ordered InSe0.5S0.5 [P63mc], two-dimensional (2D) nanosheet, 3 monolayers
functional: r2SCAN+D3(BJ)
remark: doubtful
E_vac − E_VBM: 6.20 eV